First-principles data

Q: What does r2SCAN give for Hf2InP [P63/mmc]?
A: The density is 10.15 g/cm³, the E$_{hull}$ (compound itself excluded from the hull) is 20 meV/atom, the cohesive energy is 5.49 eV/atom and the density of states at the Fermi energy is 0.29 per eV per atom.

Task: estimate the r2SCAN result for monoclinic indium(II) sulfide (InS) [P2/m].
Answer: density 4.89 g/cm³, E$_{hull}$ (compound itself excluded from the hull) 9 meV/atom and cohesive energy 3.37 eV/atom
When InS (orthorhombic, Pnnm) is measured, the density is 5.2 g/cm³ (298 K).

Q: What does r2SCAN give for rhombohedral YTiN$_{2}$ [R$\bar{3}$m]?
A: The density is 5.83 g/cm³, the E$_{hull}$ (compound itself excluded from the hull) is 120 meV/atom, the cohesive energy is 6.43 eV/atom and the density of states at the Fermi energy is 0.33 per eV per atom.

Task: estimate the r2SCAN result for tetragonal Ba$_{2}$TaMoO$_{6}$ [P4/mmm].
Answer: density 7.87 g/cm³, E$_{hull}$ (compound itself excluded from the hull) 24 meV/atom, cohesive energy 6.43 eV/atom and density of states at the Fermi energy 0.12 per eV per atom